DFT results

Q: What does rev-vdW-DF2 give for AlCl3 adsorbed on Al/Ni-terminated NiAl(110) precovered with 8.5 CO per nm² (0.94 nm² cell) (remark: a rough estimate, and no saddle; the path's top lies elsewhere)?
A: The energy to press the molecule through the layer, relative to the gas is 0.52 eV.

Task: estimate the RPBE//rev-vdW-DF2 result for TaI$_5$ adsorbed on the CH$_3$CH(CH$_2$)CH$_3$-precovered Al-terminated Al$_3$Ta(110) surface (3.6 CH$_3$CH(CH$_2$)CH$_3$/nm²) (periodic surface cell of 1.4 square nanometres) (remark: a rough estimate, and no saddle).
Answer: energy to press the molecule through the layer, relative to the gas 5.34 eV